First-principles data

r²SCAN molecular dynamics run on Si0.5Ge0.5(100)-(2×1), with one H on each dimer atom, then modified (H replaced by F: 6.5 per nm²), recoil ejection of SiF3 from the surface, SiF3 launched as a whole with 3.594 eV along the outward normal, its Si having 1 bond to surface Ge and lying 0.98 Å below the outermost atom, 1.22 nm² surface cell, T = 0 K, single trajectory finished: SiF3 kinetic energy perpendicular to the surface at 20.82 fs = 2.81 eV, SiF3 kinetic energy perpendicular to the surface at 40.43 fs = 1.90 eV, SiF3 kinetic energy perpendicular to the surface at 69.85 fs = 0.94 eV, SiF3 kinetic energy perpendicular to the surface at 112.35 fs = 0.34 eV, SiF3 kinetic energy perpendicular to the surface at 184.27 fs = 0.16 eV
r²SCAN molecular dynamics run on Si(111) with an on-top H monolayer (one per top Si) plus an additional 5.2 HF per nm², recoil ejection of SiF3 from the surface, SiF3 with 1 Si-Si bond to the surface given 6.271 eV of translational energy straight out along the normal, its Si starting 1.13 Å under the highest atom, single run in a 1.15 nm² cell at 0 K finished: SiF3 kinetic energy perpendicular to the surface at 146.8 fs = 0.70 eV, SiF3 kinetic energy perpendicular to the surface at 191.8 fs = 0.32 eV